DFT results

Pb3Hg2S4Se in I-4m2, No. 119; PET-OMat-S (machine-learned potential); lowest zone-center optical phonon frequency (negative if imaginary) -28.79 cm-1
Lu2ZnNi2 in Immm, No. 71; HISS; mean atomic volume 17.5 Å3/atom
C5H10N2Te2 in C2/c; r²SCAN+D3(BJ); directionally averaged hole effective mass (harmonic mean) 1.004 m₀
Ba10N4SeS3 in P1, No. 1; SCAN; directionally averaged hole effective mass (harmonic mean) 2.933 m₀